First-principles data

| Formula | Symmetry | System | Theory | Remark | Formation energy E<sub>f</sub> [eV] |
|---|---|---|---|---|---|
| GeSi<sub>3</sub> | P3m1, No. 156 | neutral silicon-site vacancy (site 4 of 9), 48-site supercell, μ_Si at the Si-rich limit | AM05 | doubtful: it includes the strain energy of another functional's geometry | 2.45 |
| N<sub>3</sub>Sc<sub>2</sub>Y | P-3m1, No. 164 | neutral yttrium antisite on the scandium site (site 2 of 3), 36-site supercell, all Δμ = 0 relative to the elemental phases | optB86b-vdW | doubtful: it includes the strain energy of another functional's geometry | 0.52 |
| C<sub>2</sub>SiSn | P3m1, No. 156 | neutral carbon-site vacancy (site 4 of 6), 36-site supercell, all Δμ = 0 relative to the elemental phases | DFT (PBEsol) | - | -0.05 |
| AlGaO<sub>3</sub> | R3c, No. 161 | neutral gallium-site vacancy, 40-site supercell, all Δμ = 0 relative to the elemental phases | r²SCAN+rVV10 | doubtful: it includes the strain energy of another functional's geometry | 9.70 |